Calculated properties

Compound, System, Method, Remark, log10(R_Ru(0001)/R_SiOCH) for uptake at 150 °C, log10(R_Ru(0001)/R_SiOCH) for uptake at 250 °C, log10(R_Ru(0001)/R_SiOCH) for uptake at 350 °C
clean Ru(0001) vs. SiOCH modelled as methylated a-SiO₂ with 2.8 Si-CH₃/nm² and 1.4 OH/nm², "initial uptake of RuO4 after the inhibitor bis(dimethylamino)dimethylsilane (100 Pa; a layer with a one-molecule gap in each cell wherever it stays, which leaves SiOCH with none), precursor at 10 Pa", transition-state theory on r2SCAN+rVV10 (no better than guessing on published processes), "this method missed its lab check on sticking probabilities; first steps on ideal surfaces, not a film's selectivity; one patch of a glass that a learned potential made; the slab may have a lower form; this approach missed its lab check on selectivity; uptake on Ru(0001) may be too high; uptake on SiOCH may be too low", 13.2, 11.5, 10.2